| Crystal | System | Functional | Remark | Stable charge with the Fermi level at the VBM of monoclinic HfO2 [e] | Stable charge with the Fermi level at the CBM of monoclinic HfO2 [e] |
|---|---|---|---|---|---|
| V_O–F complex near the m-HfO2(001)/a-SiO2 interface | 0.6 Å deep in a-SiO2, measured from interface 1 | HISS | one site in one model; shallow levels aren't counted; includes a wider rearrangement of the stack; its depth differs with its charge | 1 | -1 |